| crystal | system | functional | remark | integrated absorption intensity A gained per cell, as for one IR line of equal height [km/mol] |
|---|---|---|---|---|
| Si(111) with each topmost Si atom capped by a single H | gain peak (mostly the Si-H stretch of SiH bonded to three Si; the higher in wavenumber of 2 such) in the infrared difference spectrum (after less before, reacting groups only, field normal to the surface, 20 cm-1 line width) of the step Si-H* + Hf(NEtMe)4 → Si-Hf(NEtMe)3* + HNEtMe, 1.2 nm² per periodic cell | r2SCAN+rVV10 | not checked against measurements; this method's intensities are noisy on Si and Ge, and weak ones by twofold or more; the product may have lower forms | 19 |
| α-cristobalite SiO2(101) with 4.9 single silanols per nm² | gain peak (mostly the bend of NH bonded to Hf and N) in the infrared difference spectrum (after less before, reacting groups only, field normal to the surface, 20 cm-1 line width) of the step O-HfCl3* + N2H4 → O-HfCl2(NHNH2)* + HCl (earlier: HfCl4 binds at O-H and loses Cl as HCl), 1.6 nm² cell | r2SCAN+rVV10 | not checked against measurements; the product may have lower forms | 4.6 |